Calculated properties

With PBEsol, we obtain for Zr3HfO8 (Pmm2) (+1.5% uniaxial strain along [100]) an energy difference ΔE with respect to the unstrained lattice of 1.716 meV/atom and a uniaxial stress (+ tensile, − compressive) of 3.487 GPa.